Simulation summary

We ran optB88-vdW//rev-vdW-DF2 on MoF6* dissociation to MoF5* + F* at the (111) surface of molybdenum (remark: this method puts whole depositions too far uphill) and found that its ΔEr (each adsorbed species calculated separately) is -2.22 eV.
When Ge_P at the P core of the 30° Shockley partial dislocation in indium phosphide (InP) (F-43m, #216) (Burgers vector 1/6⟨112⟩, line along ⟨110⟩, glide plane (111), core structure: glide set, with its core atoms paired along the line, one defect per 16.7 Å of line) is calculated with r2SCAN, the nearest-neighbour distance of Ge in the bulk, charge state -1 is 2.56 Å and the Lowdin charge of Ge, bulk defect in charge state -1 is -0.38 e.
When Sn on Y's site in YAG (Y3Al5O12) (Ia-3d) is calculated with G0W0@r2SCAN + r2SCAN relaxation energies (remark: the host's gap may be too narrow; not converged with the cell's size; not checked against measurements), the trap level Et − Ev (-/+) is 4.30 eV.
When TaRhSi (Pnma) (r2SCAN structure, axes b < a < c) is calculated with HSE06, the Sharvin conductance per unit area through the (001) plane is 0.121 ×10¹⁵ S/m², the Sharvin conductance per unit area through the (100) plane is 0.116 ×10¹⁵ S/m², the Sharvin conductance per unit area through the (010) plane is 0.153 ×10¹⁵ S/m², the Sharvin conductance per unit area through the (110) plane is 0.143 ×10¹⁵ S/m², the Sharvin conductance per unit area through the (101) plane is 0.116 ×10¹⁵ S/m² and the Sharvin conductance per unit area through the (011) plane is 0.148 ×10¹⁵ S/m².
We ran transition-state theory on rev-vdW-DF2//r2SCAN+rVV10 on the reaction HfCl4 → HfCl4* (between the inhibitors) at a full inhibitor layer of ethanol (bound by EtOH → C2H5O* + ½ H2; 6.7 per nm²), less one molecule per cell, on bare TiN(100) (1.78 nm² cell, gas at 10 Pa) (remark: not checked against measurements; from a constrained structure, not a true saddle; the product can fall back, so it assumes a further step that takes 1 s; the top may be a constrained point on the way into the layer; with estimated vibrations) and found that its base-10 logarithm of the per-site net rate in s⁻¹ at 150 °C, assuming no competing reactions is 0.1, its base-10 logarithm of the per-site net rate in s⁻¹ at 250 °C, assuming no competing reactions is -1.0 and its base-10 logarithm of the per-site net rate in s⁻¹ at 350 °C, assuming no competing reactions is -2.9.
We ran r2SCAN on a Ga atom (bonded to 4 O; to 5 O without the defect; 3.36 Å from the defect) at interstitial H (charge +1; as a hydroxyl; nearest metals Zn at 2.4 Å, Ga at 2.5 Å, Zn at 2.6 Å, Zn at 2.8 Å and Zn at 2.9 Å) in a-In–Ga–Zn–O with cation ratio In:Ga:Zn = 1:3:6 (remark: not checked against measurements; a learned potential made the glass; without the cell's charged background, about 0.2 eV higher per unit of positive charge; with the core hole its sign may differ) and found that its initial-state Ga 1s core-level shift (CLS) from the mean Ga binding energy in the defect-free film is 0.17 eV and its initial-state chemical shift of the Ga 1s XPS binding energy from the same atom's defect-free value is 0.18 eV.
We ran DD-PBE0 on interstitial O in amorphous In-Ga oxide (In:Ga = 1:5) (at a site where it rests at charge 0 as a peroxide ion, with O bonded to Ga at 1.99 Å, Ga at 2.07 Å, and O bonded to Ga at 1.88 Å, Ga at 2.34 Å) (remark: a learned potential made the glass; not checked against measurements, and a related check on crystals missed; one site in one model) and found that its trap depth Ec − Et (2-/0) is 2.45 eV and its trap level Et − Ev (2-/0) is 1.89 eV.
When Os incorporated on the Hf sublattice in monoclinic HfO2 (P2_1/c, #14) (total magnetization (μB): 3 for q = +1, 2 for q = 0) is calculated with HSE06 (remark: such barriers missed their lab check, and real ones can be far lower), the Marcus electron-capture barrier, q = +1 is 1.48 eV.
We ran r2SCAN on interstitial hydrogen in amorphous indium gallium zinc oxide (In:Ga:Zn = 2:1:1) (remark: a learned potential made the glass; not checked against measurements; the RPA puts such levels lower in energy) and found that its standard deviation among samples of the +1/-1 charge-state transition level, taking the energetically most favourable site for each charge and only hydridic H at charge -1 is 0.11 eV.
We ran B2GP-PLYP-D3(BJ)//ωB97X-D3(BJ) on the gas-phase dissociation BHMeCl → BHMe + Cl (remark: not checked against measurements) and found that its BDE at 0 K is 5.28 eV.
When YCu2Si2 (I4/mmm) (r2SCAN structure) is calculated with HSE06, the ρ₀λ product along a (constant mean free path approximation) is 17.4 ×10⁻¹⁶ Ω m², the product of bulk resistivity and electron mean free path for current along c, with constant mean free path is 15.0 ×10⁻¹⁶ Ω m² and the product of bulk resistivity and electron mean free path ρ0λ (constant λ, conductivity averaged over directions) is 16.5 ×10⁻¹⁶ Ω m².
We ran harmonic transition-state theory on rev-vdW-DF2 on the dissociation of adsorbed Al(C2H5)Cl2 into adsorbed Al(C2H5)Cl and Cl on the Al/Ir-terminated IrAl(110) surface (remark: this method missed its lab check on barriers) and found that its log10 of the rate constant of the forward reaction in s⁻¹ at 200 °C is 9.7, its log10 of the rate constant of the forward reaction in s⁻¹ at 300 °C is 10.2, its log10 of the rate constant of the forward reaction in s⁻¹ at 400 °C is 10.7, its common logarithm of the rate constant of the back reaction in s⁻¹ per site, at 300 °C and unit coverages is 10.3 and its log10 of the probability of reaction per surface impingement from the gas at 300 °C is 0.0.
We ran ωB97M-V//ωB97X-D3(BJ) on gaseous GeHPh (name: hydrido(phenyl)germanium) (remark: not checked against measurements) and found that its adiabatic electron affinity is 1.06 eV.
We ran r2SCAN on HSE06 geometries on a complex of a vacant Si site and an O-on-N antisite in sinoite (Si2N2O) (charge -2, spin 1/2, about C1 symmetry, nucleus: Si with 3 N at 1.64 to 1.77 Å and 1 O at 1.65 Å, 3.08 Å from the atom with the most spin) and found that its integrated spin magnetization in the atom's Voronoi volume is -0.002 electrons.
When gaseous InMe2(dmae) (name: (2-dimethylaminoethoxo)dimethylindium) is calculated with PBE0-D3(BJ)//ωB97X-D3(BJ) (remark: not checked against measurements), the ionization energy without geometry relaxation is 7.89 eV and the adiabatic ionization energy (AIE) is 7.62 eV.
When a surface Zn atom (bonded to 3 O, and to O of the adsorbate; 1.2 Å below the adsorbate-free surface's top heavy atom) beside reacted EtOH (split into C2H5O (on Zn) and H (on O)) on hydroxylated wz-ZnO(0001) (5.6 μ-OH nm⁻²) (surface coverage 0.92 nm⁻²) is calculated with r2SCAN+rVV10 (remark: the slab has an unscreened polarization field; other products may be lower), the Zn-O bond length (min) is 1.98 Å, the longest Zn–O bond length is 2.03 Å and the bond length between surface Zn and adsorbate O is 1.96 Å.